1. Pb2 Pt1 (No. 140): hybrid DFT (HSE06) electronic density of states near the Fermi level (within about 0.2 eV) 0.418 states/eV per atom
2. Ga3 La2 Pd1 Zn4 (No. 115), neutral La vacancy, 30-atom cell, μi = μi(pure element): DFT (r2SCAN) E_form 4.2 eV
3. Au2 Ca1 In2(100) (No. 139), t_film = 8.6 Å: r2SCAN+D3(BJ)-ATM E_vac − EF 3.9 eV
4. Cs1 Hg3 Rb1 S8 Sn2 (No. 1): DFT-PBEsol (remark: doubtful) directionally averaged hole effective mass (harmonic mean) 1.163 m₀
5. Ba2Sr3Ca (Amm2): HISS G_VRH 5.11 GPa, Young's modulus E in the Hill approximation 13.17 GPa, highest Γ-point phonon frequency of the simulation cell 99.49 1/cm, alloy formation enthalpy from the P-62m parent compounds Ba5Ca and Sr5Ca 8.377 meV per atom, ν_VRH 0.288, longitudinal wave velocity of the polycrystalline aggregate 2.529 km s⁻¹
6. Au2Cu4Sn3Bi3 (P3m1): HSE12s electronic density of states near the Fermi level (within about 0.4 eV) 0.372 states/eV per atom
7. Al4 Cu1 Mo1 (No. 139), In on the Al site, sublattice concentration 1/16: hybrid DFT (HSE06) electronic density of states near the Fermi level (within about 0.4 eV) 0.147 states/eV per atom
8. ordered In0.5Ga0.5P(11-20) (No. 156), t_film = 6.0 Å: DFT (r2SCAN) avg. NN distance rNN 2.381 Å, z_max − z_min of the slab's atomic positions 4.537 Å, minimum nearest-neighbour distance 2.298 Å
9. Ti3Zn2O, (001) film, about 8 Å thick (on the ordered crystal's own axes): HISS computed band gap 0.0 eV
10. Au1 K1 Te2(100) (No. 127), t_film = 12.1 Å: PET-OMAD-S (machine-learned potential) surface energy 0.1 J/m^2
11. CuGa2AsTe2, (100) film, about 10 Å thick (on the ordered crystal's own axes), with Sb for the outermost As: HISS valence band maximum below the vacuum level 4.6 eV
12. Hf5 N5 Ti1(100) (No. 12), t_film = 4.7 Å: DFT (r2SCAN) surface energy 3.1 J/m^2